Crystal	Symmetry	System	Functional	Workfunction [eV]
ZrTi₂O	Cmmm, orthorhombic	(021) face	r²SCAN	3.71
Cu₂SnSeS₂	Cmc2₁, orthorhombic	(310) face	r²SCAN	5.23